First-principles data

According to HSE06 + spin-orbit coupling, electrons in the conduction band of Na3As (#194) has a Seebeck coefficient α for a doping density of 1e+18/cm³ at 900 K of -311 μV/K and a Seebeck coefficient α for a doping density of 1e+19/cm³ at 900 K of -169 μV/K.